Computed values

Within DFT-PBEsol, a-Pd2Si (melt-quench model) (remark: a learned potential made the glass) is found to have a density of states at the Fermi level of 0.31 states/(eV atom) and an energy above the P-62m crystal of 0.151 eV/atom.
Within DFT-HSE06, the Nb_Zr substitutional defect in freestanding single-layer β-ZrNCl (remark: depends on the cell's size; not checked against measurements) is found to have a formation energy when neutral (from bcc Nb and hcp Zr) of 2.69 eV.
A Ni atom occupying a Hf lattice site in monoclinic hafnium(IV) oxide (q = -1, S = 1/2, approximately C1 symmetry) was studied in DFT-HSE06 (remark: the ground state is unsure), where its net spin on all the Hf atoms equals 0.01 electrons, its net spin on all the Ni atoms equals 1.02 electrons and its net spin on all the O atoms equals -0.04 electrons.
Within harmonic transition-state theory on r2SCAN+rVV10//rev-vdW-DF2, the elementary step WO2Cl2* + * → WOCl2* + O* on tetragonal WSi2(112) with Si termination (remark: the same calculation in rev-vdW-DF2 missed its lab check on barriers; the surface itself rearranges; an earlier saddle may be higher; it probably has a faster way to split) is found to have a log10 of the backward rate constant in s⁻¹ (300 °C, per site at unit coverages) of 2.1.
Within harmonic transition-state theory on r2SCAN+rVV10//rev-vdW-DF2, the reaction MoCp2* → Mo(cyclo[CCHCHCHCH])(Cp)* + H* on Mo(111) (remark: the same calculation in rev-vdW-DF2 missed its lab check on barriers) is found to have a log10 of the forward rate constant in s⁻¹ (200 °C) of 6.5, a log10 of the forward rate constant in s⁻¹ (300 °C) of 7.7, a log10 of the forward rate constant in s⁻¹ (400 °C) of 8.6 and a log10 of the backward rate constant in s⁻¹ (300 °C, per site at unit coverages) of 4.7.
Within DFT-PBEsol, Sc-doped polar orthorhombic Hf0.5Zr0.5O2 (Pca2₁) with Sc on 6.25% of cation sites and charge-compensating vacancies on 1.56% of O sites (polar-phase (111) in-plane lattice, ε_∥ = -1%, this phase in its lowest-energy epitaxial orientation, single quasirandom Hf15Zr15Sc2O63 supercell) (remark: not checked against measurements) is found to have a shortest edge of the pseudocubic cell of 5.022 Å, a middle edge of the pseudocubic cell of 5.052 Å and a longest edge of the pseudocubic cell of 5.207 Å.
Within HSE06 ΔSCF on r2SCAN+rVV10 geometries, a Mg atom (in C16H36MgN4; bonded to 2 N, and to 2 O of the surface) of reacted bis(N,N'-diisopropylacetamidinato)magnesium (turned into C16H36MgN4 (with H2 from the slab, on O)) on α-cristobalite SiO2(101) surface with 4.9 single silanol groups per nm² (surface coverage 0.61 nm⁻²) (remark: not checked against measurements; other products may be lower) is found to have a core-level Mg 2p3/2 binding-energy shift (relative to Mg bonded to 4 N in gaseous Mg(iPr-amd)2) of 0.97 eV.
The band of the rock of CH3 bonded to N (mixed with the rock of CH3 bonded to C; the lower in wavenumber of 2 such; 5 modes per cell) at the reacting site after the step N-H* + Hf(NEtMe)4 → N-Hf(NEtMe)3* + HNEtMe on β-Si3N4(0001) with 6.0 NH2 and 6.0 NH per nm² (1.5 nm² cell) was studied in rev-vdW-DF2 (remark: not checked against measurements; the product may have lower forms), where its infrared intensity (per cell, field normal to the surface) equals 1.5 km/mol.